{"compound": "paralaurionite (Pb(OH)Cl)", "method": "r2SCAN+rVV10", "a-axis electron effective mass [m_0]": 0.30, "electron effective mass along b [m_0]": 0.41, "conduction-band effective mass normal to the (001) plane [m_0]": 1.5}
{"compound": "C8H8N6O3", "space_group": "P-1, #2", "method": "r2SCAN+rVV10", "me* (3° from [100]) [m_0]": 2.3, "effective mass of electrons at an angle of 7° to the crystallographic c axis [m_0]": 4.8, "effective electron mass at 4° to the b* axis [m_0]": 23}
{"compound": "C44H30N4", "space_group": "P-1, #2", "method": "r2SCAN+rVV10", "me* (10° from [100]) [m_0]": 2.7, "conduction-band effective mass at 8° from the normal to the (001) plane [m_0]": 5.4, "electron effective mass at 6° from the b axis [m_0]": 14}
{"compound": "RbGaSiO4", "space_group": "P31c, #159", "method": "r2SCAN meta-GGA", "electron mass m* in the basal (ab) plane [m_0]": 0.46, "electron mass parallel to the c-axis [m_0]": 0.48}
{"compound": "Y4N2Te2S", "space_group": "C2/m", "method": "r2SCAN meta-GGA", "electron effective mass along b [m_0]": 0.35, "me* (19° from [100]) [m_0]": 1.4, "conduction-band effective mass at 19° from the normal to the (001) plane [m_0]": 3.6}
{"compound": "NaPF6·H2O", "space_group": "Pnna, #52", "method": "r2SCAN meta-GGA", "a-axis electron effective mass [m_0]": 0.60, "electron mass parallel to the c-axis [m_0]": 0.62, "electron effective mass along b [m_0]": 0.64}
{"compound": "Co2TiO4", "space_group": "Imma", "method": "r2SCAN+U", "electron effective mass along b [m_0]": 1.0, "a-axis electron effective mass [m_0]": 1.4, "electron mass parallel to the c-axis [m_0]": 2.8}
{"compound": "KVO2Cl", "space_group": "P2_1/m, #11", "method": "r2SCAN+U", "electron effective mass along b [m_0]": 1.6, "electron mass parallel to the c-axis [m_0]": 7.1, "electron effective mass m* parallel to the reciprocal axis a* [m_0]": 19}
{"compound": "CsAmI3", "space_group": "Cmcm, #63", "method": "r2SCAN+rVV10", "a-axis electron effective mass [m_0]": 0.24, "electron effective mass along b [m_0]": 0.76, "electron mass parallel to the c-axis [m_0]": 1.8}
{"compound": "SrHg4F10", "space_group": "I4/m", "method": "r2SCAN meta-GGA", "electron mass m* in the basal (ab) plane [m_0]": 0.41, "electron mass parallel to the c-axis [m_0]": 0.40}
{"compound": "TaO(AsO4)", "space_group": "Pnma", "method": "r2SCAN meta-GGA", "electron effective mass along b [m_0]": 0.33, "electron mass parallel to the c-axis [m_0]": 6.7, "a-axis electron effective mass [m_0]": 45}
{"compound": "Cs2Ac2PaSe6", "space_group": "C2/m, #12", "method": "r2SCAN+rVV10", "conduction-band effective mass at 5° from the normal to the (001) plane [m_0]": 13, "electron mass transverse to that direction [m_0]": 3.0}
{"compound": "AgBi2F8", "space_group": "C2/m, #12", "method": "r2SCAN meta-GGA", "electron effective mass along b [m_0]": 1.1, "me* (2° from [100]) [m_0]": 25}
{"compound": "La2TiVO6", "space_group": "P21/c", "method": "r2SCAN+U", "electron effective mass along b [m_0]": 1.5, "me* (4° from [100]) [m_0]": 2.3, "conduction-band effective mass at 4° from the normal to the (001) plane [m_0]": 20}
{"compound": "CeOBr2", "space_group": "P6_3/mmc, #194", "method": "r2SCAN+rVV10", "electron mass m* in the basal (ab) plane [m_0]": 40}
{"compound": "ErI3", "space_group": "C2/m, #12", "method": "r2SCAN+rVV10", "electron effective mass along b [m_0]": 0.56, "electron mass 10° off the [101] direction [m_0]": 0.70, "electron mass 10° off the [10−1] direction [m_0]": 1.5}
{"compound": "Na5TiCl8", "space_group": "Cmmm, #65", "method": "r2SCAN+U+rVV10", "electron mass parallel to the c-axis [m_0]": 11, "a-axis electron effective mass [m_0]": 13, "electron effective mass along b [m_0]": 13}
{"compound": "TlLaTeSe", "space_group": "R3m", "method": "r2SCAN+rVV10", "electron mass m* in the basal (ab) plane [m_0]": 0.96, "electron mass parallel to the c-axis [m_0]": 1.6}
{"compound": "SmMnTeO6", "space_group": "Cc, #9", "method": "r2SCAN+U", "CB effective mass me* at 9° from the a* direction [m_0]": 5.0, "electron effective mass along b [m_0]": 6.2, "effective mass of electrons at an angle of 9° to the crystallographic c axis [m_0]": 24}
{"compound": "C14H12ClNO2", "space_group": "P-1, #2", "method": "r2SCAN+rVV10", "me* (16° from [100]) [m_0]": 4.7, "effective electron mass at 26° to the b* axis [m_0]": 8.6, "electron mass 9° off the [011] direction [m_0]": 19}
{"compound": "K3PmTb2Te6", "space_group": "C2/m, #12", "method": "r2SCAN+rVV10", "electron effective mass along b [m_0]": 0.41, "a-axis electron effective mass [m_0]": 0.41, "conduction-band effective mass normal to the (001) plane [m_0]": 0.72}
{"compound": "Li3YBr4Cl2", "space_group": "C2, #5", "method": "r2SCAN+rVV10", "me* (19° from [100]) [m_0]": 1.5, "electron effective mass along b [m_0]": 1.8, "conduction-band effective mass at 19° from the normal to the (001) plane [m_0]": 1.9}
{"compound": "SrB2S4", "space_group": "Cccm, #66", "method": "r2SCAN meta-GGA", "electron mass parallel to the c-axis [m_0]": 0.53, "electron effective mass along b [m_0]": 0.59, "a-axis electron effective mass [m_0]": 0.79}
{"compound": "BaLa2VO5", "space_group": "Immm, #71", "method": "r2SCAN+U", "electron mass parallel to the c-axis [m_0]": 0.78, "electron effective mass along b [m_0]": 1.1, "a-axis electron effective mass [m_0]": 2.5}
{"compound": "TlMgSbS3", "space_group": "P2_1/m, #11", "method": "r2SCAN+rVV10", "electron effective mass along b [m_0]": 0.19, "me* (2° from [100]) [m_0]": 2.2, "conduction-band effective mass at 2° from the normal to the (001) plane [m_0]": 5.1}
{"compound": "RbErSeS", "space_group": "R3m, #160", "method": "r2SCAN+rVV10", "electron mass m* in the basal (ab) plane [m_0]": 0.46, "electron mass parallel to the c-axis [m_0]": 0.66}
{"compound": "NaZn(BH4)3", "space_group": "P2_1/c, #14", "method": "r2SCAN meta-GGA", "electron effective mass along b [m_0]": 0.81, "effective mass of electrons at an angle of 9° to the crystallographic c axis [m_0]": 1.2, "CB effective mass me* at 9° from the a* direction [m_0]": 11}
{"compound": "Mg3MnCl8", "space_group": "R-3m, #166", "method": "r2SCAN+U+rVV10", "electron mass m* in the basal (ab) plane [m_0]": 4.5, "electron mass parallel to the c-axis [m_0]": 26}
{"compound": "TiTeSe4", "space_group": "Imma, #74", "method": "r2SCAN+rVV10", "a-axis electron effective mass [m_0]": 0.21, "electron effective mass along b [m_0]": 1.4, "electron mass parallel to the c-axis [m_0]": 8.0}
{"compound": "C19H15O2P", "space_group": "P-1, #2", "method": "r2SCAN+rVV10", "me* (8° from [100]) [m_0]": 5.6, "effective electron mass at 23° to the b* axis [m_0]": 24, "electron mass 16° off the [01−1] direction [m_0]": 33}
{"compound": "C18H48GeSi4", "space_group": "R3, #146", "method": "r2SCAN+rVV10", "electron mass m* in the basal (ab) plane [m_0]": 0.83, "electron mass parallel to the c-axis [m_0]": 1.3}
{"compound": "Ba2PaAmO6", "space_group": "R-3m, #166", "method": "r2SCAN meta-GGA", "electron mass m* in the basal (ab) plane [m_0]": 8.6, "electron mass parallel to the c-axis [m_0]": 29}